First-principles data

* cubic PZn7 [Fm-3m], lattice fixed to that of Cu7P: HSE12 mean density of states in a window of roughly ±0.2 eV centred on EF 0.220 states/eV per atom